Computed values

Calculations on a (0001)-oriented surface of Al2Nb2Ti3 [R-3m] (6.7 Å thick layer) with PBEsol yield a work function of 3.30 eV.
Calculations on a sheet of SnPt3S2Se6 [Pm] (1 layer) with HSE06+D3 yield a cleavage energy of 0.28 J/m².
With PBEsol, we obtain for Ba3Ag2Sn2 [C2/m] (remark: without LO-TO splitting) a highest zone-center phonon frequency of 141 cm⁻¹.
Calculations on a (110)-oriented surface of ZnAu2Sc [Fm-3m] (4.6 Å thick layer) with r2SCAN yield a density of states within about 0.2 eV of the Fermi level of 0.580 states/eV per atom.